1. K3B6O10Br (R3m, no. 160): r²SCAN+D3 calculated band-gap energy 6.0 eV